DFT results

1. La9AlSn2 (space group P4/mmm, #123): r2SCAN meta-GGA a 5.028 angstrom, lattice parameter c 15.09 angstrom
2. NbFeIrAl (space group F-43m), (110) surface, 8.6 Å film: HISS (remark: doubtful) vacuum work function 4.8 eV